Simulation summary

Formula & Symmetry & System & Theory & Remark & Result & experiment \\
\hline
K2S & Pnma & - & r²SCAN & - & density 1.996 g/cm³; mean distance to the nearest neighbour 3.144 Å; lattice constant a 7.941 Å; lattice constant b 4.866 Å; lattice constant c 9.498 Å; mean distance from the S site to its 7 nearest neighbours 3.194 Å & K2S (phase not stated): density 1.805 g/cm³ (287 K, cubic) \\
orthorhombic CuNCO & Cmcm, orthorhombic & - & rev-vdW-DF2 & - & formation energy 0.28 eV per atom & - \\
tetragonal Ni$_{2}$PtPd & P4/mmm, tetragonal & - & MACE-MPA-0 (machine-learned potential) & - & volume 13.3 Å³ per atom & - \\
orthorhombic K$_{2}$MgBrClI$_{2}$ & Immm, orthorhombic & - & r²SCAN & - & volume 33.9 Å³ per atom & - \\
tetragonal TiRhCu$_{2}$ & P4/mmm, tetragonal & - & r²SCAN & - & resistivity times mean free path, ρλ (in the basal plane) 8.823 10⁻¹⁶ Ω m²; resistivity times mean free path, ρλ (along c) 19.19 10⁻¹⁶ Ω m² & - \\
orthorhombic ordered Sn$_{0.4}$Si$_{0.6}$ & Imm2, orthorhombic & at 6 GPa & PET-OMAD-S (machine-learned potential) & - & volume 23.3 Å³ per atom & - \\
L12 TiAl$_{3}$ & Pm-3m, cubic & +1% uniaxial strain along [110], other dimensions held & PET-OMAD-S (machine-learned potential) & - & lowest optical phonon at the zone centre (negative if imaginary) 246.1 cm⁻¹ & - \\
tetragonal Ga$_{2}$NP & P-4m2, tetragonal & - & HSE & without LO-TO splitting & highest zone-center phonon 562 cm⁻¹ & - \\